DFT results

Formula, Space group, Method, Density [g/cm³], Mean distance to the nearest neighbour [Å], Lattice constant a [Å], Lattice constant c [Å], Mean distance from the Sb site to its 4 nearest neighbours [Å]
BaNi2Sb2O8, "R3, no. 146", PBEsol, 5.734, 2.009, 5.109, 24.07, 1.922